## bare, unpassivated (0001) surface of the α polymorph of Al2O3, C atom (bonded to 3 H and O) of intact adsorbed MeOH, surface coverage 0.73 nm⁻²
r2SCAN ΔSCF on r2SCAN+rVV10 geometries results
core-level C 1s binding energy (from the vacuum level of the adsorbate-free surface, calibrated to one measured line): 292.76 eV

## OH-terminated amorphous SiO2 (4.1 OH nm⁻²), etch step (*O)2SiF2 + Cl2(g) → (*O)SiClF2 + *OCl (Cl2 breaking the Si-O back bond; once the site has reacted with 1 HF), Si site, starting coordination 2 F (1.57, 1.58 Å) + 2 O (1.61, 1.61 Å), rupture of the 1.61 Å bond, lateral cell area 1.45 nm²
HSE06-D3(BJ)//r2SCAN+rVV10 results
remark: one patch of a glass that a learned potential made; one site of one small amorphous model; the surface is metastable, as it has a lower form
calculated gap of the thin slab with its surface states (before the step): 7.37 eV
highest occupied level of the slab (before the step, relative to vacuum): -9.31 eV
lowest unoccupied level of the slab (before the step, relative to vacuum): -1.94 eV
calculated gap of the thin slab with its surface states (at the transition state): 4.59 eV
calculated gap of the thin slab with its surface states (with the products adsorbed): 5.50 eV